Formula & Symmetry & Case & Functional & Remark & Result \\
\hline
SrMgZn2F8(010) surface & Cmmm & 3.5 Å film & vdW-DF3-opt1 & - & E_vac − E_CBM 3.35 eV \\
ZrCr2Al4 & I4/mmm & Zr_Al^0 center, 28-atom cell & HSE06 & - & electronic DOS in a window of about ±0.4 eV centered on the Fermi energy 0.429 states/eV per atom \\
Y2Sc4Ge3O2 & I4/mmm & neutral H interstitial, 33-atom cell & GAM & - & electronic DOS in a window of about ±0.4 eV centered on the Fermi energy 0.425 states/eV per atom \\
HfSnS2 & R-3m & neutral Sn vacancy, 36-atom cell & PBEsol & - & mean outward relaxation of the nearest neighbours around the defect -0.002 Å; largest displacement magnitude among host-lattice atoms 0.146 Å \\
Hf2C & Fd-3m & - & MS-PBEl & - & calculated band gap 0.00 eV \\
Mn3SnC & Pm-3m & N_C center, 1 in 7 & SevenNet-l3i5 (machine-learned potential) & - & ΔE_sub -0.56 eV \\
baddeleyite (ZrO2) & - & vanadium replacing zirconium, 1 in 8 & r2SCAN & doubtful: differences from other cells or methods may come from unequal k-meshes, smearings or other settings & max. atomic spin moment m_s 0.816 μB \\
Pd7GaAs2Te2 & I4/mmm & I_Te center, 1 in 4 & HSE06 & doubtful & ΔE_sub 0.60 eV \\